DFT results

- m-HfO<sub>2</sub>, N substitutional on O paired with a N substitutional on O, 3-fold Hf-coordinated O site (mean distance 2.08 Å) and 3-fold Hf-coordinated O site (mean distance 2.08 Å), total magnetic moment 1 μB for q = +1 and 0 μB for q = 0: DD-r2SCAN + one-dimensional multiphonon theory with HSE06 coupling (remark: it has rearranged away from the named sites; one charge is never the lowest (negative U); the host also self-traps holes; from an extrapolated curve; depends on where the coupling is taken; such values missed their lab check badly, and real capture can be far faster) direct multiphonon capture cross-section at 300 K (hole capture at charge 0) 9.4e-22 cm²
- amorphous In-Ga-Zn-O (In:Ga:Zn = 2:1:2), O atom (bonded to 2 In and 1 Ga; 2.80 Å from the defect) at an O vacancy holding one H (charge +1; as H on metal; the missing O was bonded to 1 In, 1 Ga and 1 Zn; nearest metals Ga at 1.9 Å, Zn at 2.2 Å, Zn at 2.7 Å, In at 3.0 Å and Ga at 3.7 Å): r²SCAN (remark: such values missed their lab check; a learned potential made the glass) quadrupole coupling C_Q of ¹⁷O 5.66 MHz, field-gradient asymmetry η 0.46
- amorphous In-Ga-Zn-O (In:Ga:Zn = 10:1:1), In atom (with a share of the trapped electrons; neighbours O at 2.16, 2.19, 2.27 and 2.32 Å; nearest metal In at 2.99 Å; 2.04 Å from the defect) at an O vacancy holding one H (charge -1; as H on metal; the missing O was bonded to 4 In; nearest metals In at 2.0 Å, In at 2.0 Å, In at 2.5 Å, In at 2.5 Å and Zn at 3.4 Å): HSE06 on r2SCAN geometries (remark: such values missed their lab check, which had only other elements; a learned potential made the glass; it may ionize in a larger cell; metals trap two of the electrons, and in HSE06 such forms are almost never as stable as charge +1) quadrupole coupling C_Q of ¹¹⁵In -210 MHz, field-gradient asymmetry η 0.33
- the aqueous cleavage of the Si-O bond of Si(OH)F2-OSi(OH)3 (a cluster model of SiO2) by OH⁻ with N(CH3)4⁺, 3 further explicit waters, etchant at 1 mol/L, its parts already together, associative path: ωB97M-V/SMD//B3LYP-D4 (remark: this method missed its lab check; in ωB97M-V/SMD it lies below a neighboring minimum, so is no barrier from that side) Gibbs energy of the first transition state relative to the separated reactants (Si-O forms, 25 °C) -20.1 kJ/mol
- H atom in an interstitial position near the boundary between orthorhombic HfO<sub>2</sub>(100) and amorphous SiO<sub>2</sub>, 6.1 Å into the orthorhombic HfO2 from interface 2, bonded to 1 O at charge +1, bonded to 2 Hf at charge -1, Fermi level at the VBM of orthorhombic HfO2, against H2 molecules: HISS (remark: one site in one model; the H stays a proton, with its electrons on the stack's own atoms; not checked against measurements) formation energy (charge 0) 2.97 eV
- Co(acac)2(g) + O(g) → Co(CH<sub>3</sub>C(O)CHC(CH<sub>2</sub>)O)(acac)(g) + OH(g), acac: acetylacetonate: transition-state theory with Eckart tunneling on ωB97M-V//ωB97X-D3(BJ) (remark: not checked against measurements; the pair may be trapped as a complex) log10 of the reaction probability per collision (100 °C, sextet path, high-pressure limit) -6.0, log10 of the reaction probability per collision (200 °C, sextet path, high-pressure limit) -5.5, log10 of the reaction probability per collision (300 °C, sextet path, high-pressure limit) -5.1, log10 of the reaction probability per collision (400 °C, sextet path, high-pressure limit) -4.8
- Ru in P6<sub>3</sub>/mmc, hexagonal, substitutional-interstitial Mn-O pair (Mn on the Ru site), separated by 2.81 Å, 3 host atoms adjacent to both, 4 Ru around O, 96-site supercell: PBEsol on rescaled r2SCAN geometries (remark: not checked against measurements; the functionals find different magnetic states; may not be converged with the k-mesh) binding energy (positive if they attract) -0.034 eV
- silicon vacancy on the silicon-terminated (101) face of LaSi<sub>2</sub> in the ThSi<sub>2</sub> structure, as-cleaved surface cell kept, top atoms shifted to the lowest minimum found: r2SCAN + transition-state theory with r2SCAN vibrations (remark: this method missed its lab check on pure metals' adatoms; a lower path may exist; this form of the face wouldn't be stable in equilibrium) log10 of the defect's own diffusion coefficient in cm²/s at 300 °C (across [010]) -15.9